Task: estimate the PBEsol result for MnCa$_2$S$_3$ [P$\bar{3}$m1] (remark: not the ground state).
Answer: min. optical phonon freq. at Γ (imag. as negative) 93.83 1/cm

Task: estimate the LDA result for AlCuMg$_2$Se$_4$ [I$\bar{4}$2m].
Answer: cell volume per atom 23 Å^3/atom

Task: estimate the PBEsol result for CuNb$_3$ [Pm$\bar{3}$n] (on the lattice of Nb3Au).
Answer: density of electronic states g(E) within roughly 0.2 eV on either side of the Fermi level 1.467 states/eV per atom, VRH shear modulus G 58.79 GPa, aggregate Young's modulus Y (VRH) 154.4 GPa, elastic modulus C$_{11}$ 257.1 GPa, elastic modulus C$_{12}$ 78.44 GPa and elastic modulus C$_{44}$ 44.15 GPa

Task: estimate the DD-r²SCANH result for PbCuSeF [P4/nmm].
Answer: calculated lowest direct bandgap 2.021 eV

Q: What does r²SCAN give for Ru3CoAl4 [I4/mmm]?
A: The cell volume per atom is 13 Å^3/atom.

Q: What does LDA give for Fe$_2$CrSi$_3$ [Cmmm] (remark: doubtful: it relaxed to a cell whose proportions differ from the given one's by over 8%)?
A: The ΔE$_f$ is -0.3 eV per atom.

Task: estimate the PET-MAD-S 1.6 (machine-learned potential) result for Cu4TiPbS4Se2 [Cm].
Answer: VRH shear modulus G 18.31 GPa, aggregate Young's modulus Y (VRH) 50.36 GPa, Poisson's ratio (Voigt–Reuss–Hill average) 0.375, polycrystalline P-wave velocity 4.152 km s⁻¹, polycrystalline shear wave velocity 1.856 km s⁻¹ and Debye temperature derived from elastic moduli 227.0 K

Task: estimate the PET-OMat-S (machine-learned potential) result for VCr5RhNi [Pmm2].
Answer: min. optical phonon freq. at Γ (imag. as negative) 121.1 1/cm

Q: What does LDA give for Al$_2$Ti$_5$C$_3$ MAX phase (+2% biaxial strain in the (11-20) plane)?
A: The density of electronic states g(E) within roughly 0.2 eV on either side of the Fermi level is 0.358 states/eV per atom.

Q: What does MS2 give for AlIn$_3$Sc$_2$N$_6$ [P3m1]?
A: The calculated band gap E$_g$ is 1.3 eV.

Task: estimate the r²SCAN result for TiWCSi [R3m].
Answer: ΔE$_f$ -0.4 eV per atom

Task: estimate the r²SCAN result for In3AlP2Sb2 [C2].
Answer: CBM effective mass 0.06 m₀